DFT results

At the DFT (r2SCAN) level, K2RaPtO4 (I-4m2) shows a Pt–O nearest-neighbor distance of 1.93 Å, a K–O nearest-neighbor distance of 2.56 Å and a Ra–O nearest-neighbor distance of 2.90 Å.
According to DFT (r2SCAN), Ca2Ag2Si (Immm) has an Ag–Si nearest-neighbor distance of 2.67 Å and a Ca–Ag nearest-neighbor distance of 3.09 Å.
At the DFT (r2SCAN) level, Au2Pt2Pd5 (No. 2) shows a Pd–Pt nearest-neighbor distance of 2.75 Å, a nearest-neighbour Pd–Pd distance of 2.77 Å and a Pd–Au nearest-neighbor distance of 2.80 Å.
At the DFT (r2SCAN) level, IrInSr2O6 (No. 12) shows an Ir–O nearest-neighbor distance of 1.96 Å, an In–O nearest-neighbor distance of 2.13 Å and a Sr–O nearest-neighbor distance of 2.47 Å.
According to r2SCAN+rVV10, C15H12N2O2S (P21) has a H–N nearest-neighbor distance of 1.02 Å, a C–H nearest-neighbor distance of 1.08 Å, a C–O nearest-neighbor distance of 1.22 Å, a C–N nearest-neighbor distance of 1.34 Å, a nearest-neighbour C–C distance of 1.38 Å and a C–S nearest-neighbor distance of 1.68 Å.
According to DFT (r2SCAN), Ti3NSe3 (No. 11) has a Ti–N nearest-neighbor distance of 2.04 Å and a Ti–Se nearest-neighbor distance of 2.47 Å.
At the DFT (r2SCAN) level, PdRhMnGe (No. 119) shows a Mn–Pd nearest-neighbor distance of 2.65 Å, a Mn–Rh nearest-neighbor distance of 2.65 Å and a Rh–Ge nearest-neighbor distance of 2.65 Å.
At the DFT (r2SCAN) level, K3NaOsO6 (R-3c) shows an Os–O nearest-neighbor distance of 1.86 Å, a Na–O nearest-neighbor distance of 2.37 Å and a K–O nearest-neighbor distance of 2.73 Å.
At the DFT (r2SCAN) level, Sn6Au4La (No. 121) shows an Au–Sn nearest-neighbor distance of 2.68 Å and a La–Au nearest-neighbor distance of 3.12 Å.
At the DFT (r2SCAN) level, Al3Ga4Ag2 (No. 12) shows a nearest-neighbour Ga–Ga distance of 2.51 Å, a Ga–Al nearest-neighbor distance of 2.67 Å, an Ag–Ga nearest-neighbor distance of 2.69 Å and an Ag–Al nearest-neighbor distance of 2.73 Å.
According to DFT (r2SCAN), Pt14CrW (No. 123) has a Cr–Pt nearest-neighbor distance of 2.73 Å, a nearest-neighbour Pt–Pt distance of 2.73 Å and a W–Pt nearest-neighbor distance of 2.73 Å.
According to r2SCAN+rVV10, VCe2Na3Se6 (No. 12) has a V–Se nearest-neighbor distance of 2.72 Å, a Ce–Se nearest-neighbor distance of 2.90 Å and a Na–Se nearest-neighbor distance of 2.94 Å.
At the r2SCAN+rVV10 level, Nb4CuSe8 (No. 12) shows a Cu–Se nearest-neighbor distance of 2.52 Å and a Nb–Se nearest-neighbor distance of 2.57 Å.
At the DFT (r2SCAN) level, IrRhCaAs2 (No. 119) shows an Ir–As nearest-neighbor distance of 2.45 Å, a Rh–As nearest-neighbor distance of 2.45 Å and a Ca–As nearest-neighbor distance of 3.22 Å.
At the DFT (r2SCAN) level, Tl5SbO5 (No. 36) shows a Sb–O nearest-neighbor distance of 1.98 Å and a Tl–O nearest-neighbor distance of 2.42 Å.
According to r2SCAN+U, NpBaLi2F8 (No. 5) has a Li–F nearest-neighbor distance of 1.89 Å, a Np–F nearest-neighbor distance of 2.24 Å and a Ba–F nearest-neighbor distance of 2.59 Å.
According to DFT (r2SCAN), Ag2MgGe (No. 123) has a nearest-neighbour Ag–Ag distance of 2.91 Å and a Mg–Ge nearest-neighbor distance of 2.91 Å.
At the DFT (r2SCAN) level, PtCuBi2O6 (No. 14) shows a Cu–O nearest-neighbor distance of 1.94 Å, a Pt–O nearest-neighbor distance of 2.02 Å and a Bi–O nearest-neighbor distance of 2.24 Å.
According to DFT (r2SCAN), W3V3B8 (No. 25) has a nearest-neighbour B–B distance of 1.71 Å, a V–B nearest-neighbor distance of 2.21 Å and a W–B nearest-neighbor distance of 2.29 Å.
According to DFT (r2SCAN), ZnPd7P2 (No. 139) has a Pd–P nearest-neighbor distance of 2.36 Å and a Pd–Zn nearest-neighbor distance of 2.78 Å.
According to DFT (r2SCAN), Zn4TeSe2S (No. 121) has a Zn–S nearest-neighbor distance of 2.35 Å, a Zn–Se nearest-neighbor distance of 2.47 Å and a Zn–Te nearest-neighbor distance of 2.61 Å.
According to DFT (r2SCAN), PtPd2Ca8 (No. 8) has a Ca–Pd nearest-neighbor distance of 2.87 Å and a Ca–Pt nearest-neighbor distance of 2.96 Å.
According to DFT (r2SCAN), AuPdSb4 (No. 14) has a Pd–Sb nearest-neighbor distance of 2.69 Å and an Au–Sb nearest-neighbor distance of 2.78 Å.
At the DFT (r2SCAN) level, Nd4Os6O19 (I23) shows an Os–O nearest-neighbor distance of 1.95 Å and a Nd–O nearest-neighbor distance of 2.45 Å.
According to DFT (r2SCAN), Sn3Ba9N2 (No. 164) has a Ba–N nearest-neighbor distance of 2.54 Å and a Ba–Sn nearest-neighbor distance of 3.91 Å.
At the r2SCAN+rVV10 level, SbTeCl (P3m1) shows a Sb–Cl nearest-neighbor distance of 2.93 Å and a Sb–Te nearest-neighbor distance of 2.95 Å.
According to r2SCAN+U+rVV10, TlCa2MnCl8 (P2/m) has a Mn–Cl nearest-neighbor distance of 2.53 Å, a Ca–Cl nearest-neighbor distance of 2.72 Å and a Tl–Cl nearest-neighbor distance of 2.79 Å.
At the DFT (r2SCAN) level, Al4Mg2Si5O18 (No. 1) shows a Si–O nearest-neighbor distance of 1.57 Å, an Al–O nearest-neighbor distance of 1.70 Å and a Mg–O nearest-neighbor distance of 1.97 Å.
According to DFT (r2SCAN), Zn5Cu2Pd (No. 139) has a Cu–Zn nearest-neighbor distance of 2.53 Å, a Pd–Zn nearest-neighbor distance of 2.68 Å and a nearest-neighbour Zn–Zn distance of 2.68 Å.
According to DFT (r2SCAN), PtIrFe2 (No. 123) has a Fe–Ir nearest-neighbor distance of 2.60 Å and a Fe–Pt nearest-neighbor distance of 2.68 Å.
According to DFT (r2SCAN), Ba5Cu2Ga (I4/mcm) has a nearest-neighbour Cu–Cu distance of 2.41 Å, a Ba–Cu nearest-neighbor distance of 3.44 Å and a Ba–Ga nearest-neighbor distance of 3.62 Å.
At the DFT (r2SCAN) level, Fe4Ca3Ge4 (No. 217) shows a Fe–Ge nearest-neighbor distance of 2.39 Å and a Ca–Ge nearest-neighbor distance of 3.08 Å.